* GaRbPH in P6₃mc: r2SCAN meta-GGA E_f -0.48 eV per atom
* Au₂VNb₂ in I4/mmm: r²SCAN-L mean atomic volume 17.0 Å³ per atom
* Nb3C in Cmcm, on the lattice of V3C: optB86b-vdW electronic DOS in a window of about ±0.2 eV centered on the Fermi energy 0.456 states/eV per atom
* CaRbH₂F in P4/mmm: DFT (PBEsol) C13 16.05 GPa, C33 114.3 GPa, C44 20.22 GPa, Poisson's ratio (Hill) 0.215, isotropic aggregate VP 4.779 km s⁻¹, transverse elastic wave velocity in the polycrystal 2.881 km s⁻¹
* Al₂GaIn₃N₆ in P3m1, under biaxial strain of -1.2% in the (0001) plane: DFT (PBEsol) (remark: without LO-TO splitting) highest phonon wavenumber at q = 0 (without LO–TO splitting) 790 cm^-1
* TaAgGa2 in P4/mmm: DFT (PBEsol) (remark: without LO-TO splitting) highest phonon wavenumber at q = 0 (without LO–TO splitting) 211 cm^-1
* InTl₄P₃S₃ in Pmm2: DFT (PBEsol) polycrystalline shear modulus in the Voigt-Reuss-Hill approximation 10.44 GPa, polycrystalline Young's modulus (Hill) 28.07 GPa, max. Γ phonon freq. (computed cell) 325.9 cm^-1, mixing energy relative to In₅P₃S₃ and Tl₅P₃S₃ in the Pmm2 structure 10.88 meV per atom, Poisson's ratio (Hill) 0.344, isotropic aggregate VP 2.674 km s⁻¹
* In5PAs2Sb2 in Imm2, +1.2% shear strain between [100] and [001]: r2SCAN meta-GGA lowest q = 0 optical phonon frequency ν_opt (minus sign if imaginary) 40.11 cm^-1
* Cu₂LiSi in Fm3̄m: DFT (PBEsol) electronic DOS in a window of about ±0.2 eV centered on the Fermi energy 0.221 states/eV per atom, mean Fermi velocity ⟨vF⟩ 10.71 10⁵ m/s, Drude ħω_p (rms average over x, y and z) 7.695 eV, ρ0λ averaged over transport directions 9.045 10⁻¹⁶ Ω m²
* IrSrGe₃ in Fmm2: HSE06 hybrid DFT mean atomic volume 20.1 Å³ per atom
* Rb2PbCl6 in P-3m1: HSE06 hybrid DFT theoretical VBM–CBM gap 2.64 eV
* Hg₃S₂Se in Pmn2₁: Stillinger-Weber (force field) lowest q = 0 optical phonon frequency ν_opt (minus sign if imaginary) 36.28 cm^-1